DFT results

| Compound | Space group | Case | Functional | Result |
|---|---|---|---|---|
| BaZn2 | Imma | - | HSE06 | θ_D^el 129.6 K |
| Mo₄RhPt | F4̄3m, cubic | - | TM | average DOS within approximately ±0.2 eV of the Fermi level 0.826 states/eV per atom |
| RuCu₄Ni₄ | I4/mmm, tetragonal | - | SevenNet-l3i5 (machine-learned potential) | E_form 0.09 eV per atom |
| CsRbPb₂Br₆ | P4/mmm, tetragonal | - | revTPSS | effective mass of electrons 0.22 mₑ |
| Cu₄Sb₆N₁₂O | I4̄3m, cubic | - | PBEsol+DMFT | calculated band-gap energy 1.42 eV |
| NbV₅ | P3̄m1, trigonal | -1% uniaxial strain along [0001] | r2SCAN | mean transverse strain ε_trans 0.415 % |
| Y₆FeSb₂ | P6̄2m, hexagonal | - | PBEsol | total magnetic moment per atom 0.03 Bohr magnetons per atom |
| Lu₂Br₅ | P2₁/m, monoclinic | +3% uniaxial strain along [010] | rVV10 | strain energy per atom 4.116 meV atom⁻¹; tension-positive uniaxial stress 1.474 GPa |
| Ca₂VO₄ | Pbam, orthorhombic | spins alternating (010) planes | sX-LDA | total magnetic moment per atom 0.00 Bohr magnetons per atom |
| Mn₂Au₃ | I4/mmm, tetragonal | +3% biaxial strain in the (001) plane | rSCAN | average DOS within approximately ±0.2 eV of the Fermi level 0.369 states/eV per atom; degree of spin polarisation around E_F -21.87 %; maximum site-projected spin moment 4.159 μB |
| Hg₃AsI₃ | Pm, monoclinic | - | HSE12 | calculated lowest direct band-gap energy E_dir 1.272 eV; direction-averaged hole mass m_h (harmonic mean) 0.184 mₑ |
| SrAt2 | P-3m1 | on the lattice of CaAt2 | mBJ+SOC | calculated lowest direct band-gap energy E_dir 3.317 eV |